We ran PBEsol on a sheet of GaSbTe3 and found that its mean density of states in a window of roughly ±0.2 eV centred on EF is 0.360 states/eV per atom.